DFT results

| Compound | Symmetry | Case | Functional | Calculated energy gap between occupied and unoccupied states [eV] |
|---|---|---|---|---|
| tetragonal ordered W0.5Mo0.5O3 | P4cc | neutral vacant W site, 32-atom host supercell | DFT (PBE) | 0.000 |
| rock-salt CdS | - | - | WC | 0.100 |